formula & symmetry & case & functional & remark & result \\
\hline
H$_{2}$S(ads) on clean Ta(110) & - & intact molecule, surface coverage 0.81 nm^-2 & r²SCAN+rVV10 & at best metastable, as a reacted form is lower in r2SCAN+rVV10 & shortest bond from adsorbate S to surface Ta 2.52 Å; largest change in d(S–H) from the free to the adsorbed molecule 0.022 Å \\
gas-phase reaction TiCl3(NHEt) → TiCl3(NH2) + C2H4 & - & - & transition-state theory on r²SCAN-D4//PBE0-D3(BJ) & not checked against measurements & log10 k∞ (s⁻¹) at 200 °C -17.6; log10 k∞ (s⁻¹) at 300 °C -12.1; log10 k∞ (s⁻¹) at 400 °C -8.2 \\
InGaZnO$_{4}$ in the amorphous state & - & O atom (bonded to 3 In and 1 Ga at 2.02 to 2.29 Å), undefected host, quenched structure no. 4 & r2SCAN & such values missed their lab check; a learned potential made the glass & NQCC C_Q for ¹⁷O -1.36 MHz; quadrupole asymmetry parameter η 0.45 \\
CCHCHCHCHC adsorbed on the Ir(111) surface precovered with 5.8 × 10^14 O atoms/cm² & - & simulation cell of 1.03 nm² in the surface plane & RPBE//rev-vdW-DF2 & the same calculation in rev-vdW-DF2 missed its lab check on clean surfaces & formation energy relative to CH$_{4}$(g) and H$_{2}$(g) 8.26 eV; adsorption energy relative to that on the clean surface (positive = destabilized) 0.76 eV \\
HfZrO$_{4}$ & Pc, #7 & F incorporated on the O sublattice, polar orthorhombic phase, Hf and Zr in alternate (001) planes, charge 0, spin 1/2, on the O site with 1 Hf and 2 Zr at a mean 2.11 Å, about C1 symmetry, nucleus: Hf with 7 O at 2.04 to 2.27 Å, 3.49 Å from the atom with the most spin & PBEsol on HSE06 geometries & - & site spin magnetisation (Voronoi-cell integration) 0.009 electrons \\
lone O adatom on free-standing phosphorene-like (puckered) monolayer SnS & - & - & rev-vdW-DF2 & one charge is never the lowest in HSE06 (negative U); such values missed their lab check & (+/0) thermodynamic transition level above the valence band edge -0.16 eV; (+/0) thermodynamic transition level below the conduction band edge 1.66 eV; defect level ε(+1/0) with respect to the vacuum level -4.95 eV; (0/-) thermodynamic transition level above the valence band edge 1.23 eV; (0/-) thermodynamic transition level below the conduction band edge 0.27 eV; defect level ε(0/-1) with respect to the vacuum level -3.56 eV \\
planar-constrained hexagonal h-Ga$_{0.75}$Sc$_{0.25}$N with 16.7% of the cations replaced by Y & - & zero stress, one Ga$_{28}$Sc$_{12}$Y$_{8}$N$_{48}$ special quasirandom structure (SQS) & HSE06 on r²SCAN+rVV10 geometries & not checked against measurements & energy relative to the wurtzite-type (B4) structure 170.2 meV per formula unit \\
uncharged aqueous species [Sr(SO$_{4}$)(H$_{2}$O)$_{7}$] & - & dodecahedral, singlet, ligand bound by 1 sulfuryl O; ligand, in any protonation state: sulfate & B3LYP-D4/C-PCM with no outer waters & - & d(O–H) of the most positively charged hydrogen 0.970 Å; zero-point vibrational energy 478.7 kJ/mol; coordination number of Sr 8 \\
amorphous SiO2 with 4.1 OH per nm² & - & Cl atom (in AlCl2; bonded to Al) of the adsorbed product of the step O-H* + AlCl3 → O-AlCl2* + HCl, coverage 0.69 per nm² & r²SCAN ΔSCF on r²SCAN+rVV10 geometries & its lab check passed, but had no case like this; one small patch, and a learned potential made the glass; the surface is metastable, as it has a lower form; the product may have lower forms & BE(Cl 2p3/2) relative to E$_{vac}$ of the surface prior to adsorption (single-line experimental calibration) 204.71 eV \\
tetragonal (P42/nmc) ZrO2 & - & clamped to the polar phase's (101) plane at +3% biaxial strain, in its own lowest orientation & r2SCAN & the same calculation in r2SCAN+rVV10 missed its lab check; the tetragonal cell is distorted, and is tetragonal only on average & average clamped static dielectric constant 27.8; static κ normal to the film at fixed strain, fourfold axis about 45° off the film normal 25.4; lowest principal static κ at fixed strain 18.5; intermediate principal value of the clamped static dielectric tensor 31.9; highest principal static k value at fixed strain 33.0 \\
gas-phase CO⁺ formation via e⁻ + Rh(CO)$_{2}$(NO) → Rh(CO)(NO) + CO⁺ + 2e⁻ & - & - & r²SCAN-D4//ωB97X-D3(BJ) & not checked against measurements & 0 K thermochemical threshold energy 15.17 eV \\
Al$_{2}$O$_{3}$/Si(001) & - & Si atom (bonded to 4 Si at 2.34 to 2.41 Å; 1.7 Å into the Si from the interface) in a stack & HSE06 & one small model of the interface & ground-state Si partial charge from intrinsic atomic orbitals -0.13 e \\
an extra H atom in amorphous W2N & - & in one cell, at the highest saddle of the easiest endless path, with nearby atoms W 1.77, W 1.90, W 1.91, W 2.24 Å away, without zero-point energy & PBEsol on rescaled r²SCAN geometries & not checked against measurements; for H in metallic glasses such barriers are mostly above the measured ones; a learned potential made the glass & activation energy for permeation per atom relative to H$_{2}$ gas 0.52 eV; E$_{a}$ for diffusion 1.03 eV \\
Ti(CH$_{2}$)(CH$_{3}$) on the Si-terminated C49-TiSi$_{2}$(021) surface (a < c < b) & - & - & optB88-vdW//rev-vdW-DF2 & the same calculation in rev-vdW-DF2 missed its lab check & formation energy referenced to solid Ti and gas-phase CH$_{4}$ and H$_{2}$ 0.21 eV \\
an extra O atom in amorphous WSi2 & - & in one cell, at the highest saddle of the easiest endless path, with nearby atoms Si 1.63, W 2.09, Si 2.14 Å away & r2SCAN & a learned potential made the glass & Bader charge on O -1.51 e; partial atomic volume Ω_O (rough estimate) 14.8 Å3; displacement of the most displaced host atom (Si) 0.75 Å \\
amorphous indium gallium oxide (In:Ga = 1:1) with self-trapped holes forming a peroxide defect of charge +2 & - & on atoms within a few Å of an O site at the top of the valence band, originally bonded to In at 2.00 Å, In at 2.04 Å & HISS & a learned potential made the glass; not checked against measurements, and a related check on crystals missed; one site in one model; includes a lasting rearrangement of the glass & (2+/0) thermodynamic transition level below the conduction band edge 2.03 eV; (2+/0) thermodynamic transition level above the valence band edge 1.47 eV \\
the gas-phase oxidative addition Ru(cymene) + SiH2Cl2 → RuH(SiHCl2)(cymene) & - & cymene: p-cymene & PW6B95-D3(BJ)//ωB97X-D3(BJ) (ωB97X-V for some structures) & the same calculation in ωB97M-V missed its lab check on transition metals' reaction enthalpies & enthalpy of reaction at 298 K -259.3 kJ/mol \\
(2×1) Si(100) with F on every dimer atom, one each & - & etch step H(g) → H (on its neighbour Si), with the surface's Si-Si parted (the first reaction of H• near the Si-Si back bond of (*Si)2(*SiF)SiF), lateral cell area of 1.18 nm² & rev-vdW-DF2//r²SCAN+rVV10 & not checked against measurements & ΔE from the separated reactants to the product -1.12 eV \\
wurtzite AlN with Li on 8.33% of the cation sites and Hf on 16.7% of the cation sites & - & stress-free, one quasi-random Al36Hf8Li4N48 cell, single domain & PBEsol & not checked against measurements & elastic stiffness coefficient c11 (Voigt notation) 291 GPa; elastic stiffness coefficient c12 (Voigt notation) 126 GPa; elastic stiffness coefficient c13 (Voigt notation) 118 GPa; elastic stiffness coefficient c33 (Voigt notation) 210 GPa; elastic stiffness coefficient c44 (Voigt notation) 89 GPa \\
gas-phase dissociative ionization e⁻ + SnH(OMe) → Sn(OMe) + H⁺ + 2 e⁻ & - & - & B2GP-PLYP-D3(BJ)//ωB97X-D3(BJ) & not checked against measurements & 0 K thermochemical threshold energy 16.16 eV \\
clean RuO$_{2}$(110) surface & - & aniline adsorbed, lateral cell area: 1.18 nm² & r²SCAN+rVV10 & r2SCAN+rVV10's magnetism here may be an artefact & non-dissociative adsorption energy (negative if bound) -2.50 eV \\
gas-phase ion-pair formation e⁻ + HfCp2Me2 → HfCpMe2⁺ + Cp⁻ + e⁻ & - & - & B2GP-PLYP-D3(BJ)//ωB97X-D3(BJ) & not checked against measurements & 0 K thermochemical threshold energy 8.77 eV \\
Mg-doped polar orthorhombic ZrO$_{2}$ (Pca2₁) with Mg on 3.12% of cation sites and charge-compensating vacancies on 1.56% of O sites & - & (001) thin film, in-plane biaxial strain 0%, one Zr$_{31}$MgO$_{63}$ quasirandom supercell, homogeneous ferroelectric switching with the path passing through the tetragonal polymorph & LDA & the same calculation in r2SCAN+rVV10 missed its lab check; real films switch at far lower fields & intrinsic E$_{c}$ from the steepest slope of the path (forward) 8.2 MV/cm; E$_{c}$,int from the path's maximum slope, backward direction 6.8 MV/cm \\
CH$_{2}$C(O)CHC(CH$_{2}$)O* + O* → CH$_{2}$C(O)CHC(CH)O* + OH* on Ru(10$\bar{1}$1) & - & - & r²SCAN+rVV10//rev-vdW-DF2 & the same calculation in rev-vdW-DF2 missed its lab check & activation barrier with respect to the separately adsorbed reactants 1.86 eV \\
non-crystalline In-Zn oxide of metal composition In:Zn = 1:5 & - & O atom (bonded to 4 Zn; 3.94 Å from the defect) at an O vacancy (charge +2; the missing O was bonded to 4 Zn; nearest metals Zn at 1.7 Å, Zn at 2.1 Å, Zn at 2.9 Å, Zn at 2.9 Å and Zn at 3.0 Å) & HSE06 on r²SCAN geometries & such values missed their lab check; a learned potential made the glass & NQCC C_Q for ¹⁷O -2.11 MHz \\
gaseous LaCl2(OMe)⁻ & - & doublet, anion of: dichloro(methoxo)lanthanum & ωB97X-D3(BJ) & - & Hirshfeld partial charge on lanthanum 0.27 e; Hirshfeld partial charge on each chlorine atom -0.43 e; Hirshfeld charge on the methoxy ligand -0.40 e; Hirshfeld atomic spin population of lanthanum 0.95; integrated spin density on each Cl atom (Hirshfeld partitioning) 0.01; Hirshfeld spin pop. on OMe 0.02 \\
rearranged form of fluorinated rutile TiO2(110), with terminal F and bridging F, after adsorbing 3.5 HF per nm² & - & removal of one surface atom as H2O(g), 1.15 nm² cell & r²SCAN+rVV10 & not checked against measurements; a rebuilt layer, which a real surface needn't reach; an upper bound; sensitive to the slab's thickness & lowest removal energy found among the sites, with any ligands supplied by the surface 1.31 eV \\
β-Si3N4(0001) with 6.0 F and 6.0 NH per nm² & - & band of the N-H stretch of NH bonded to two Si (9 modes per cell), 1.5 nm² cell & r²SCAN+rVV10 & - & mean bond distance of the stretching bonds 1.014 Å; bond-parallel Cartesian force constant k$_{∥}$ between the two bonded atoms 41.4 eV/Å² \\
decomposition of adsorbed SiIN(C(CH$_{3}$)(NCH$_{3}$))(CH$_{3}$) to adsorbed N,N'-dimethylacetamidinate and adsorbed SiI over Si-terminated CoSi$_{2}$(111) & - & Me-amd: N,N'-dimethylacetamidinate & harmonic transition-state theory on RPBE//rev-vdW-DF2 & - & base-10 logarithm of the forward reaction rate constant in s⁻¹ at 200 °C -0.1; base-10 logarithm of the forward reaction rate constant in s⁻¹ at 300 °C 2.1; base-10 logarithm of the forward reaction rate constant in s⁻¹ at 400 °C 3.7; log10 of the reverse rate constant in s⁻¹ at 300 °C, per site at unit coverages 1.5 \\
a free-standing (-101) film of 8 cation layers cut from monoclinic (P21/c) HfO2 & - & with 5 H2O taken up on each face per 35 Å² cell & r²SCAN+rVV10 & not checked against measurements & ΔE vs. bulk m-phase (P21/c) and free H$_{2}$O at 0 K -248.6 meV per cation \\
InGaZnO$_{4}$ in the R3m structure with 11.1% Be occupancy of the Zn positions (dopant density 1.4×10²¹ cm⁻³) & - & periodically doped crystal, Ga and Zn segregated by layer, neutral dopants, cell held at the pristine r2SCAN size and shape, no spin-orbit interaction & HSE06 on r²SCAN geometries & not checked against measurements & conduction band velocity renormalization v/v$_{undoped}$ at the nominal Fermi level for one electron per dopant (corrected for Brillouin-zone folding) 0.99; spectral weight retained by the unfolded CB at the energy that one electron per dopant would fill it to 98 %; relative Be weight in conduction-band states at the one-electron-per-dopant filling level 0.4 %; projection of the pristine host conduction band onto the atom the dopant replaces, at the Fermi energy assuming one electron per dopant 0.9 % \\
the gas-phase dissociation WSF2 → WSF + F & - & - & ωB97M-V//ωB97X-D3(BJ) & not checked against measurements & bond strength (BDE, 0 K) 6.12 eV \\